DFT results

1. half-Heusler LiAuSb, (311)-oriented surface, half a plane of Sb termination above Au: r²SCAN vacuum work function 4.23 eV
2. TiSn3O8 (space group Immm), (011) surface, ending in 2 O over TiSn, from the bulk band edges: HSE ionization potential 8.84 eV
3. NbCoRuPt (space group Pmmm, #47): r²SCAN size of the spin moment per cobalt atom with spin-orbit interaction included 1.63 μB
4. alpha-BaZn2As2, interstitial Zn: r2SCAN with HSE06 band edges (remark: further charges may be stable) (1+/2+) thermodynamic transition level above the valence band edge 0.48 eV, (1+/2+) thermodynamic transition level below the conduction band edge 0.30 eV
5. Ag2ZnAlF7 weberite, (011)-oriented surface, 2 F termination above F, from the bulk band edges: r²SCAN CBM depth below vacuum 5.03 eV
6. Sr1.5Ca1.5SiO (space group Pnma, #62), statistically disordered mixed crystal: HSE calculated E_gap with SO coupling 0.61 eV, calculated bowing constant of the band gap 0.10 eV
7. Ca3Si2As4 (space group P21/c, #14), (010)-oriented surface, Ca2As termination above As: r²SCAN Δz of surface As (positive away from the slab center) 0.11 angstrom
8. YWN3 (space group C2/c), interstitial W: HSE (remark: further charges may be stable) (1+/2+) thermodynamic transition level above the valence band edge 2.02 eV, (1+/2+) thermodynamic transition level below the conduction band edge 1.36 eV, (0/1+) thermodynamic transition level above the valence band edge 2.24 eV, (0/1+) thermodynamic transition level below the conduction band edge 1.14 eV
9. Cu2CdSiTeSe3 (space group Cm, #8), Cu vacancy defect, growth conditions most conducive to defect formation: r2SCAN with HSE06 band edges energy of defect formation with the Fermi level at the gap centre 0.11 eV
10. BaZr(BO3)2 (space group R-3, #148), interstitial H: HSE (1-/1+) thermodynamic transition level above the valence band edge 3.67 eV, (1-/1+) thermodynamic transition level below the conduction band edge 2.39 eV
11. SmOs4B4 (space group P42/n, #86), (100)-oriented surface, B termination above B and Os: r²SCAN vacuum work function 5.15 eV
12. wurtz-stannite Ag2CdGeS4: r2SCAN with HSE06 band edges p-type pinning level above the valence band edge 0.22 eV, n-type Fermi-level limit below the conduction band edge 0.37 eV
13. α-LiErO2, (103)-oriented surface, Er termination above O: r²SCAN (remark: 4f levels left out) calculated Eg,surf 3.31 eV
14. BaV2F12 (space group C2), (001) surface, ending in F over F and F, from the bulk band edges: r2SCAN+rVV10 CBM depth below vacuum 6.91 eV
15. CdGaAsS (space group R3m, #160), (11-20)-oriented surface, CdGaAsS termination above CdGaAsS: r²SCAN mean tensile surface stress (τ11 + τ22)/2 0.4 N/m
16. AlB2-type MgB2, (10-10)-oriented surface, half a plane of Mg termination above B: r²SCAN vacuum work function 3.99 eV